Relaxed structures from a DFT study of Sc at the Σ7 (321)[-111] symmetric tilt grain boundary in bcc Mo

They can include metastable forms and reference structures, such as a clean host or a free molecule. Learned potentials proposed many of the starting structures, and made any amorphous part.

A periodic cell (Mo149Sc), relaxed in r2SCAN with the first 20 atoms held:
150
Lattice="7.2764 6.8065 0 -6.3669 6.8065 0 0 0 25.7458" pbc="T T T"
Mo -0.894 1.156 0.536
Mo -4.533 7.961 0.536
Mo -1.804 7.962 0.536
Mo 0.925 7.962 0.536
Mo 3.654 7.962 0.536
Mo -1.869 3.673 0.943
Mo 0.859 3.672 0.943
Mo 3.588 3.673 0.943
Mo -0.05 10.479 0.943
Mo 2.678 10.479 0.943
Mo 0.036 1.312 23.963
Mo -3.602 8.119 23.963
Mo -0.873 8.119 23.963
Mo 1.855 8.119 23.963
Mo 4.584 8.119 23.963
Mo -2.767 5.698 24.999
Mo -0.039 5.698 24.999
Mo 2.69 5.698 24.999
Mo 5.419 5.698 24.999
Mo 1.78 12.504 24.999
Mo -5.471 5.988 2.039
Mo -2.742 5.989 2.041
Mo -0.013 5.989 2.04
Mo 2.716 5.989 2.04
Mo 5.444 5.989 2.041
Mo -0.016 1.67 2.897
Mo -3.654 8.476 2.896
Mo -0.925 8.476 2.896
Mo 1.804 8.475 2.896
Mo 4.533 8.476 2.897
Mo -3.645 4.054 3.632
Mo -0.917 4.054 3.632
Mo 1.812 4.054 3.633
Mo -1.826 10.861 3.633
Mo 0.903 10.861 3.633
Mo -4.573 6.483 4.535
Mo -1.844 6.482 4.535
Mo 0.885 6.483 4.534
Mo 3.613 6.483 4.535
Mo 6.342 6.483 4.535
Mo -1.844 2.115 5.369
Mo 0.886 2.115 5.367
Mo -2.752 8.921 5.367
Mo -0.021 8.92 5.365
Mo 2.706 8.921 5.368
Mo -2.741 4.528 6.188
Mo -0.012 4.529 6.19
Mo 2.715 4.529 6.19
Mo -0.924 11.336 6.189
Mo 1.805 11.334 6.187
Mo -0.019 0.161 7.046
Mo -3.657 6.967 7.043
Mo -0.924 6.964 7.041
Mo 1.806 6.964 7.044
Mo 4.53 6.966 7.046
Mo -0.927 2.584 7.907
Mo 1.805 2.583 7.91
Mo -1.831 9.388 7.901
Mo 0.894 9.389 7.903
Mo 3.619 9.391 7.908
Mo -4.564 4.993 8.697
Mo -1.831 4.995 8.699
Mo 0.9 4.998 8.709
Mo 3.627 4.996 8.706
Mo -0.013 11.802 8.703
Mo -2.73 7.441 9.544
Mo 0.007 7.442 9.547
Mo -5.471 7.445 9.555
Mo 5.446 7.45 9.561
Mo 2.721 7.452 9.563
Mo -2.731 3.046 10.503
Mo -0.007 3.03 10.495
Mo 2.721 3.019 10.475
Mo -0.922 9.833 10.488
Mo 1.806 9.841 10.498
Mo -3.689 5.424 11.101
Mo -0.944 5.443 11.114
Mo 1.801 5.415 11.138
Mo 4.512 5.43 11.121
Mo 0.864 12.236 11.116
Mo -1.792 7.827 12.049
Mo -0.889 1.106 12.096
Mo -4.531 7.885 12.072
Mo 0.92 7.922 12.098
Mo 3.664 7.931 12.097
Mo -2.767 5.701 13.426
Mo -0.024 5.729 13.432
Mo 5.425 5.774 13.445
Mo 1.788 12.562 13.432
Mo 2.684 5.89 13.453
Sc -2.728 10.075 13.556
Mo 0.807 3.219 13.745
Mo -1.769 3.185 13.795
Mo 0.148 10 13.767
Mo 2.731 10.005 13.758
Mo -1.803 7.645 14.93
Mo -4.529 7.711 14.903
Mo 0.905 7.691 14.94
Mo 3.658 7.714 14.949
Mo 6.381 7.685 14.932
Mo -3.635 5.166 15.774
Mo -0.907 5.18 15.777
Mo 1.836 5.172 15.779
Mo 4.56 5.175 15.784
Mo 0.921 11.974 15.777
Mo 0.002 2.783 16.515
Mo 2.725 2.782 16.516
Mo -0.919 9.592 16.513
Mo 1.817 9.592 16.525
Mo 4.551 9.597 16.518
Mo -5.439 7.146 17.41
Mo -2.709 7.148 17.412
Mo 0.021 7.15 17.426
Mo 5.478 7.141 17.418
Mo 2.744 7.152 17.424
Mo 0.923 4.706 18.249
Mo -1.804 4.704 18.251
Mo 3.655 4.702 18.254
Mo 0.02 11.504 18.254
Mo 2.746 11.508 18.253
Mo -0.9 2.279 19.07
Mo 1.831 2.276 19.061
Mo -1.81 9.085 19.068
Mo 0.916 9.084 19.072
Mo 3.648 9.082 19.072
Mo -3.627 6.638 19.922
Mo -0.899 6.635 19.929
Mo 1.83 6.634 19.93
Mo 4.56 6.635 19.928
Mo 0.922 13.444 19.925
Mo -2.715 4.2 20.795
Mo 0.015 4.197 20.792
Mo 2.742 4.198 20.792
Mo -0.896 11.006 20.794
Mo 1.834 11.007 20.794
Mo 0.914 1.787 21.578
Mo -2.725 8.594 21.575
Mo 0.004 8.594 21.577
Mo 2.734 8.593 21.578
Mo 5.463 8.593 21.576
Mo -4.547 6.116 22.436
Mo -1.818 6.115 22.434
Mo 0.911 6.115 22.437
Mo 3.639 6.115 22.437
Mo 6.368 6.115 22.437
Mo -0.918 3.734 23.406
Mo 1.81 3.732 23.406
Mo -1.828 10.539 23.406
Mo 0.901 10.54 23.407
Mo 3.63 10.54 23.407

A periodic cell (Mo149Sc), relaxed in r2SCAN with the first 20 atoms held:
150
Lattice="7.2764 6.8065 0 -6.3669 6.8065 0 0 0 25.7458" pbc="T T T"
Mo -0.894 1.156 0.536
Mo -4.533 7.961 0.536
Mo -1.804 7.962 0.536
Mo 0.925 7.962 0.536
Mo 3.654 7.962 0.536
Mo -1.869 3.673 0.943
Mo 0.859 3.672 0.943
Mo 3.588 3.673 0.943
Mo -0.05 10.479 0.943
Mo 2.678 10.479 0.943
Mo 0.036 1.312 23.963
Mo -3.602 8.119 23.963
Mo -0.873 8.119 23.963
Mo 1.855 8.119 23.963
Mo 4.584 8.119 23.963
Mo -2.767 5.698 24.999
Mo -0.039 5.698 24.999
Mo 2.69 5.698 24.999
Mo 5.419 5.698 24.999
Mo 1.78 12.504 24.999
Mo -5.478 6.011 2.042
Mo -2.749 6.01 2.044
Mo -0.019 6.009 2.041
Mo 2.71 6.011 2.043
Mo 5.439 6.011 2.041
Mo -0.024 1.708 2.891
Mo -3.665 8.514 2.896
Mo -0.934 8.513 2.892
Mo 1.795 8.513 2.892
Mo 4.525 8.514 2.892
Mo -3.653 4.096 3.633
Mo -0.924 4.093 3.635
Mo 1.804 4.096 3.637
Mo -1.832 10.902 3.633
Mo 0.897 10.901 3.633
Mo -4.583 6.54 4.537
Mo -1.855 6.537 4.53
Mo 0.875 6.535 4.53
Mo 3.605 6.537 4.532
Mo 6.333 6.539 4.535
Mo -1.848 2.179 5.37
Mo 0.881 2.178 5.379
Mo -2.761 8.984 5.368
Mo -0.036 8.984 5.368
Mo 2.698 8.982 5.367
Mo -2.755 4.601 6.187
Mo -0.027 4.607 6.191
Mo 2.704 4.6 6.183
Mo -0.932 11.404 6.182
Mo 1.796 11.405 6.183
Mo -0.03 0.236 7.046
Mo -3.669 7.045 7.043
Mo -0.939 7.048 7.035
Mo 4.52 7.039 7.042
Mo 1.789 7.05 7.036
Mo -0.941 2.666 7.912
Mo 1.778 2.67 7.906
Mo -1.866 9.479 7.924
Mo 0.877 9.477 7.899
Mo 3.61 9.48 7.912
Mo -4.576 5.076 8.689
Mo -1.848 5.092 8.685
Mo 0.888 5.076 8.686
Mo 3.618 5.096 8.677
Mo -0.018 11.888 8.683
Mo -0.031 7.573 9.537
Mo 2.713 7.579 9.542
Mo -2.742 7.524 9.55
Mo -5.462 7.575 9.575
Mo 5.444 7.556 9.551
Mo -2.718 3.121 10.535
Mo -0.849 9.918 10.542
Mo 1.796 9.928 10.534
Mo -0.091 3.139 10.572
Sc 2.713 3.165 10.742
Mo -3.698 5.522 11.073
Mo -0.974 5.562 11.072
Mo 4.494 5.564 11.053
Mo 1.731 5.673 11.065
Mo 0.848 12.343 11.072
Mo -0.908 1.114 12.133
Mo -1.789 7.909 12.133
Mo 0.947 7.923 12.14
Mo 3.676 7.945 12.135
Mo -4.576 7.831 12.201
Mo -2.733 5.591 13.398
Mo -0.004 5.57 13.381
Mo 2.722 5.574 13.375
Mo 5.434 5.605 13.39
Mo 1.802 12.431 13.391
Mo 2.773 9.908 13.841
Mo -1.774 3.1 13.854
Mo 0.954 3.079 13.855
Mo -2.677 9.887 13.886
Mo 0.04 9.917 13.871
Mo -1.794 7.555 14.923
Mo 0.929 7.565 14.91
Mo 3.65 7.568 14.909
Mo 6.383 7.567 14.918
Mo -4.517 7.558 14.953
Mo -3.621 5.078 15.77
Mo -0.886 5.082 15.767
Mo 1.84 5.081 15.763
Mo 4.565 5.086 15.766
Mo 0.926 11.888 15.77
Mo 0.01 2.692 16.52
Mo 2.741 2.693 16.531
Mo -0.894 9.499 16.523
Mo 1.83 9.5 16.519
Mo 4.557 9.498 16.516
Mo -5.43 7.067 17.419
Mo -2.695 7.065 17.421
Mo 0.032 7.065 17.413
Mo 2.756 7.068 17.41
Mo 5.482 7.068 17.411
Mo 3.664 4.631 18.25
Mo 0.024 11.436 18.25
Mo -1.793 4.63 18.251
Mo 0.935 4.629 18.251
Mo 2.753 11.436 18.251
Mo -0.895 2.213 19.068
Mo 1.836 2.214 19.069
Mo -1.802 9.019 19.071
Mo 0.926 9.02 19.069
Mo 3.653 9.019 19.067
Mo -3.62 6.58 19.928
Mo -0.89 6.58 19.927
Mo 1.837 6.581 19.925
Mo 4.565 6.581 19.925
Mo 0.925 13.388 19.926
Mo -2.71 4.157 20.796
Mo 0.019 4.157 20.796
Mo 2.747 4.157 20.796
Mo -0.891 10.963 20.796
Mo 1.837 10.963 20.795
Mo 0.918 1.749 21.575
Mo -2.719 8.555 21.575
Mo 0.01 8.555 21.575
Mo 2.739 8.556 21.574
Mo 5.466 8.556 21.575
Mo -4.545 6.091 22.44
Mo -1.816 6.091 22.44
Mo 0.912 6.091 22.44
Mo 3.641 6.092 22.439
Mo 6.37 6.092 22.438
Mo -0.914 3.72 23.411
Mo 1.814 3.72 23.41
Mo -1.824 10.527 23.41
Mo 0.905 10.527 23.41
Mo 3.633 10.527 23.41

A periodic cell (Mo149Sc), relaxed in r2SCAN with the first 20 atoms held:
150
Lattice="7.2764 6.8065 0 -6.3669 6.8065 0 0 0 25.7458" pbc="T T T"
Mo -0.894 1.156 0.536
Mo -4.533 7.961 0.536
Mo -1.804 7.962 0.536
Mo 0.925 7.962 0.536
Mo 3.654 7.962 0.536
Mo -1.869 3.673 0.943
Mo 0.859 3.672 0.943
Mo 3.588 3.673 0.943
Mo -0.05 10.479 0.943
Mo 2.678 10.479 0.943
Mo 0.036 1.312 23.963
Mo -3.602 8.119 23.963
Mo -0.873 8.119 23.963
Mo 1.855 8.119 23.963
Mo 4.584 8.119 23.963
Mo -2.767 5.698 24.999
Mo -0.039 5.698 24.999
Mo 2.69 5.698 24.999
Mo 5.419 5.698 24.999
Mo 1.78 12.504 24.999
Mo -5.469 6.001 2.039
Mo -2.737 5.999 2.036
Mo -0.012 6 2.039
Mo 2.718 6 2.038
Mo 5.446 6.001 2.039
Mo -0.015 1.689 2.892
Mo -3.653 8.494 2.894
Mo -0.925 8.495 2.891
Mo 1.805 8.495 2.891
Mo 4.534 8.495 2.892
Mo -3.642 4.076 3.631
Mo -0.912 4.073 3.633
Mo 1.816 4.075 3.63
Mo -1.822 10.881 3.629
Mo 0.906 10.881 3.629
Mo -4.568 6.51 4.526
Mo -1.841 6.51 4.533
Mo 0.89 6.51 4.528
Mo 3.619 6.511 4.529
Mo 6.347 6.511 4.529
Mo -1.837 2.148 5.364
Mo 0.893 2.142 5.373
Mo -2.749 8.951 5.368
Mo -0.017 8.953 5.362
Mo 2.715 8.952 5.361
Mo -2.735 4.568 6.186
Mo -0.007 4.566 6.184
Mo 2.722 4.565 6.179
Mo -0.916 11.37 6.181
Mo 1.813 11.374 6.186
Mo -0.008 0.206 7.039
Mo -3.642 7.006 7.048
Mo -0.911 7.005 7.033
Mo 1.812 7.007 7.036
Mo 4.543 7.005 7.039
Mo -0.922 2.634 7.911
Mo 1.8 2.64 7.906
Mo -1.833 9.434 7.894
Mo 0.914 9.429 7.885
Mo 3.632 9.435 7.906
Mo -4.554 5.035 8.693
Mo -1.82 5.042 8.691
Mo 0.916 5.043 8.688
Mo 3.631 5.048 8.687
Mo -0.006 11.835 8.694
Mo -5.462 7.502 9.546
Mo -2.739 7.505 9.523
Mo 2.742 7.506 9.543
Mo 0.006 7.513 9.552
Mo 5.459 7.508 9.56
Mo -0.85 9.934 10.406
Mo -2.721 3.081 10.525
Mo 0.006 3.094 10.502
Mo 2.735 3.065 10.515
Mo 1.853 9.905 10.503
Mo -3.666 5.521 11.091
Mo -0.933 5.472 11.085
Mo 1.788 5.489 11.091
Mo 4.509 5.489 11.095
Mo 0.874 12.299 11.09
Mo -0.84 1.121 12.11
Mo -4.582 7.923 12.123
Mo 3.677 7.926 12.117
Mo 1.083 7.956 12.121
Sc -1.711 7.982 12.165
Mo -2.756 5.601 13.425
Mo -0.037 5.658 13.407
Mo 2.695 5.665 13.423
Mo 5.438 5.688 13.412
Mo 1.807 12.475 13.411
Mo -1.797 3.129 13.825
Mo 0.921 3.162 13.841
Mo -2.743 10.043 13.947
Mo 0.027 9.983 13.867
Mo 2.739 9.962 13.862
Mo -4.548 7.62 14.919
Mo 0.866 7.629 14.91
Mo 3.619 7.628 14.925
Mo 6.359 7.622 14.916
Mo -1.848 7.617 14.971
Mo -3.643 5.114 15.784
Mo -0.909 5.121 15.781
Mo 1.806 5.142 15.787
Mo 4.545 5.14 15.788
Mo 0.907 11.93 15.775
Mo -0.016 2.738 16.516
Mo 2.704 2.753 16.526
Mo 1.802 9.542 16.525
Mo 4.535 9.541 16.524
Mo -0.92 9.551 16.543
Mo -5.45 7.109 17.416
Mo -2.72 7.107 17.413
Mo 0.009 7.109 17.425
Mo 2.729 7.111 17.419
Mo 5.465 7.108 17.417
Mo -1.812 4.663 18.259
Mo 0.912 4.665 18.261
Mo 3.641 4.67 18.261
Mo 0.007 11.473 18.258
Mo 2.736 11.474 18.258
Mo -0.912 2.244 19.073
Mo 1.816 2.242 19.072
Mo -1.823 9.053 19.075
Mo 0.909 9.053 19.078
Mo 3.636 9.051 19.074
Mo -3.636 6.608 19.935
Mo -0.908 6.609 19.93
Mo 1.822 6.609 19.933
Mo 4.551 6.609 19.93
Mo 0.913 13.415 19.931
Mo -2.722 4.178 20.799
Mo 0.006 4.178 20.8
Mo 2.735 4.179 20.8
Mo -0.904 10.985 20.8
Mo 1.825 10.985 20.799
Mo 0.909 1.769 21.578
Mo -2.728 8.575 21.579
Mo 0 8.575 21.579
Mo 2.729 8.574 21.579
Mo 5.457 8.574 21.578
Mo -4.55 6.104 22.439
Mo -1.822 6.102 22.441
Mo 0.905 6.103 22.44
Mo 3.635 6.104 22.441
Mo 6.364 6.104 22.44
Mo -0.92 3.726 23.41
Mo 1.809 3.727 23.41
Mo -1.829 10.533 23.411
Mo 0.9 10.533 23.41
Mo 3.628 10.533 23.41

A periodic cell (Mo149Sc), relaxed in r2SCAN with the first 20 atoms held:
150
Lattice="7.2764 6.8065 0 -6.3669 6.8065 0 0 0 25.7458" pbc="T T T"
Mo -0.894 1.156 0.536
Mo -4.533 7.961 0.536
Mo -1.804 7.962 0.536
Mo 0.925 7.962 0.536
Mo 3.654 7.962 0.536
Mo -1.869 3.673 0.943
Mo 0.859 3.672 0.943
Mo 3.588 3.673 0.943
Mo -0.05 10.479 0.943
Mo 2.678 10.479 0.943
Mo 0.036 1.312 23.963
Mo -3.602 8.119 23.963
Mo -0.873 8.119 23.963
Mo 1.855 8.119 23.963
Mo 4.584 8.119 23.963
Mo -2.767 5.698 24.999
Mo -0.039 5.698 24.999
Mo 2.69 5.698 24.999
Mo 5.419 5.698 24.999
Mo 1.78 12.504 24.999
Mo -5.473 5.998 2.042
Mo -2.744 5.996 2.042
Mo -0.015 5.997 2.042
Mo 2.713 5.997 2.042
Mo 5.441 5.997 2.041
Mo -0.019 1.684 2.897
Mo -3.657 8.491 2.895
Mo -0.928 8.491 2.895
Mo 1.801 8.491 2.895
Mo 4.529 8.491 2.896
Mo -3.647 4.07 3.634
Mo -0.918 4.07 3.633
Mo 1.811 4.07 3.633
Mo -1.828 10.877 3.634
Mo 0.901 10.877 3.634
Mo -4.575 6.504 4.535
Mo -1.846 6.505 4.534
Mo 0.882 6.504 4.535
Mo 3.61 6.505 4.535
Mo 6.339 6.505 4.536
Mo -1.845 2.139 5.37
Mo 0.883 2.139 5.369
Mo -2.754 8.945 5.369
Mo -0.025 8.946 5.369
Mo 2.703 8.946 5.37
Mo -2.745 4.556 6.187
Mo -0.016 4.557 6.187
Mo 2.713 4.557 6.187
Mo -0.927 11.364 6.187
Mo 1.802 11.364 6.188
Mo -0.02 0.192 7.045
Mo -3.659 6.999 7.042
Mo -0.928 6.999 7.043
Mo 1.801 6.999 7.044
Mo 4.528 6.999 7.046
Mo -0.931 2.619 7.913
Mo 1.798 2.619 7.911
Mo -1.839 9.425 7.909
Mo 0.889 9.425 7.912
Mo 3.616 9.425 7.913
Mo -4.563 5.03 8.695
Mo -1.835 5.029 8.692
Mo 0.897 5.031 8.694
Mo 3.624 5.03 8.697
Mo -0.015 11.835 8.696
Mo -2.734 7.494 9.549
Mo -5.467 7.494 9.554
Mo -0.004 7.495 9.553
Mo 2.722 7.496 9.56
Mo 5.447 7.497 9.557
Mo -2.735 3.069 10.522
Mo -0.006 3.068 10.52
Mo 2.723 3.073 10.506
Mo -0.915 9.873 10.52
Mo 1.812 9.879 10.524
Mo -3.684 5.476 11.088
Mo -0.951 5.48 11.082
Mo 1.777 5.475 11.093
Mo 4.506 5.478 11.094
Mo 0.862 12.287 11.088
Mo -0.878 1.109 12.114
Mo -4.515 7.913 12.084
Mo -1.79 7.902 12.095
Mo 0.938 7.912 12.114
Mo 3.663 7.909 12.112
Mo -2.747 5.665 13.4
Mo -0.03 5.67 13.399
Mo 2.709 5.668 13.411
Mo 5.434 5.672 13.417
Mo 1.798 12.484 13.415
Mo -2.666 9.954 13.693
Mo -1.771 3.15 13.777
Mo 0.949 3.155 13.791
Mo 0.044 9.964 13.78
Mo 2.774 9.951 13.814
Mo -4.571 7.604 14.859
Mo -1.804 7.63 14.912
Mo 0.939 7.61 14.912
Mo 3.66 7.646 14.912
Mo 6.37 7.628 14.913
Mo -3.627 5.119 15.761
Mo -0.901 5.129 15.756
Mo 4.558 5.131 15.777
Mo 1.806 5.191 15.76
Mo 0.92 11.934 15.768
Sc 2.729 2.739 16.472
Mo -0.06 2.754 16.503
Mo -0.859 9.541 16.501
Mo 1.808 9.549 16.506
Mo 4.562 9.554 16.514
Mo -5.434 7.115 17.404
Mo -2.699 7.074 17.418
Mo 0.017 7.117 17.419
Mo 2.752 7.127 17.416
Mo 5.481 7.112 17.411
Mo 0.929 4.67 18.239
Mo 0.021 11.477 18.25
Mo 2.741 11.468 18.243
Mo -1.808 4.682 18.25
Mo 3.669 4.697 18.271
Mo -0.904 2.245 19.071
Mo 1.812 2.244 19.102
Mo -1.817 9.057 19.062
Mo 0.918 9.055 19.075
Mo 3.647 9.059 19.06
Mo -3.628 6.609 19.928
Mo -0.896 6.612 19.931
Mo 1.828 6.62 19.93
Mo 4.557 6.604 19.921
Mo 0.918 13.41 19.922
Mo -2.717 4.184 20.79
Mo 0.007 4.192 20.796
Mo 2.741 4.184 20.799
Mo -0.892 10.986 20.8
Mo 1.833 10.987 20.793
Mo 0.919 1.771 21.566
Mo -2.719 8.578 21.58
Mo 0.004 8.578 21.576
Mo 2.737 8.574 21.574
Mo 5.465 8.581 21.573
Mo -4.548 6.107 22.434
Mo -1.821 6.107 22.439
Mo 0.909 6.105 22.439
Mo 3.64 6.105 22.437
Mo 6.367 6.107 22.433
Mo -0.916 3.725 23.4
Mo 1.812 3.728 23.403
Mo -1.825 10.534 23.408
Mo 0.904 10.534 23.408
Mo 3.63 10.535 23.41

A periodic cell (Mo149Sc), relaxed in r2SCAN with the first 20 atoms held:
150
Lattice="7.2764 6.8065 0 -6.3669 6.8065 0 0 0 25.7458" pbc="T T T"
Mo -0.894 1.156 0.536
Mo -4.533 7.961 0.536
Mo -1.804 7.962 0.536
Mo 0.925 7.962 0.536
Mo 3.654 7.962 0.536
Mo -1.869 3.673 0.943
Mo 0.859 3.672 0.943
Mo 3.588 3.673 0.943
Mo -0.05 10.479 0.943
Mo 2.678 10.479 0.943
Mo 0.036 1.312 23.963
Mo -3.602 8.119 23.963
Mo -0.873 8.119 23.963
Mo 1.855 8.119 23.963
Mo 4.584 8.119 23.963
Mo -2.767 5.698 24.999
Mo -0.039 5.698 24.999
Mo 2.69 5.698 24.999
Mo 5.419 5.698 24.999
Mo 1.78 12.504 24.999
Mo -5.474 6.001 2.041
Mo -2.747 6 2.043
Mo -0.017 6 2.041
Mo 2.711 6.001 2.042
Mo 5.44 6 2.041
Mo -0.022 1.689 2.897
Mo -3.659 8.496 2.895
Mo -0.93 8.496 2.894
Mo 1.798 8.495 2.895
Mo 4.526 8.496 2.895
Mo -3.65 4.076 3.634
Mo -0.921 4.076 3.632
Mo 1.807 4.076 3.633
Mo -1.831 10.882 3.633
Mo 0.898 10.883 3.633
Mo -4.58 6.512 4.536
Mo -1.85 6.512 4.533
Mo 0.878 6.512 4.534
Mo 3.607 6.512 4.534
Mo 6.335 6.512 4.534
Mo -1.851 2.147 5.37
Mo 0.877 2.148 5.369
Mo -2.759 8.954 5.367
Mo -0.03 8.954 5.369
Mo 2.699 8.954 5.37
Mo -2.75 4.565 6.185
Mo -0.022 4.566 6.186
Mo 2.708 4.567 6.186
Mo -0.931 11.373 6.186
Mo 1.796 11.372 6.184
Mo -0.028 0.204 7.044
Mo -3.664 7.01 7.039
Mo -0.936 7.009 7.043
Mo 1.796 7.009 7.042
Mo 4.523 7.01 7.047
Mo -0.938 2.631 7.915
Mo 1.792 2.63 7.911
Mo -1.845 9.437 7.91
Mo 0.884 9.436 7.911
Mo 3.61 9.436 7.916
Mo -4.569 5.041 8.685
Mo -1.84 5.038 8.691
Mo 0.89 5.042 8.691
Mo 3.618 5.044 8.692
Mo -0.021 11.847 8.693
Mo -0.007 7.506 9.548
Mo -5.477 7.512 9.554
Mo -2.744 7.51 9.557
Mo 2.711 7.509 9.563
Mo 5.439 7.511 9.562
Mo -2.742 3.079 10.537
Mo -0.007 3.078 10.53
Mo 2.709 3.092 10.513
Mo -0.924 9.89 10.508
Mo 1.8 9.882 10.529
Mo -3.707 5.486 11.064
Mo -0.955 5.495 11.073
Mo 1.769 5.494 11.081
Mo 4.501 5.491 11.088
Mo 0.856 12.299 11.083
Mo -1.818 7.904 12.043
Mo -0.879 1.113 12.123
Mo -4.505 7.921 12.122
Mo 0.9 7.913 12.132
Mo 3.649 7.916 12.122
Mo -2.773 5.571 13.346
Mo -0.022 5.635 13.405
Mo 2.714 5.65 13.4
Mo 5.45 5.699 13.414
Mo 1.791 12.468 13.402
Mo -1.775 3.121 13.826
Mo 0.945 3.142 13.811
Mo 2.768 9.941 13.79
Mo 0.064 9.97 13.79
Mo -2.729 10.062 13.762
Mo -4.583 7.622 14.912
Mo 1.008 7.622 14.928
Mo 3.648 7.62 14.928
Mo 6.402 7.628 14.936
Sc -1.757 7.668 14.853
Mo -3.615 5.136 15.753
Mo -0.885 5.109 15.77
Mo 1.835 5.13 15.778
Mo 4.567 5.134 15.771
Mo 0.933 11.93 15.766
Mo 2.738 2.731 16.494
Mo 0.001 2.754 16.521
Mo 4.549 9.543 16.514
Mo 1.835 9.553 16.518
Mo -0.876 9.582 16.558
Mo -5.434 7.102 17.418
Mo -2.722 7.1 17.446
Mo 0.018 7.117 17.407
Mo 2.762 7.105 17.43
Mo 5.486 7.109 17.416
Mo 0.019 11.46 18.243
Mo 2.748 11.465 18.248
Mo -1.796 4.666 18.25
Mo 0.938 4.665 18.252
Mo 3.656 4.67 18.252
Mo -0.898 2.25 19.065
Mo 1.824 2.255 19.069
Mo 0.929 9.049 19.078
Mo -1.81 9.052 19.072
Mo 3.652 9.053 19.069
Mo -3.615 6.608 19.914
Mo -0.887 6.607 19.933
Mo 1.834 6.61 19.927
Mo 4.568 6.604 19.928
Mo 0.929 13.417 19.927
Mo -2.712 4.181 20.791
Mo 0.016 4.178 20.797
Mo 2.745 4.176 20.796
Mo -0.892 10.983 20.793
Mo 1.837 10.988 20.789
Mo 0.92 1.762 21.569
Mo -2.722 8.573 21.572
Mo 0.009 8.575 21.576
Mo 2.739 8.574 21.576
Mo 5.466 8.575 21.577
Mo -4.545 6.102 22.442
Mo -1.817 6.105 22.433
Mo 0.914 6.102 22.44
Mo 3.642 6.104 22.438
Mo 6.37 6.102 22.439
Mo -0.915 3.726 23.403
Mo 1.814 3.727 23.408
Mo -1.824 10.532 23.41
Mo 0.903 10.532 23.409
Mo 3.631 10.534 23.407
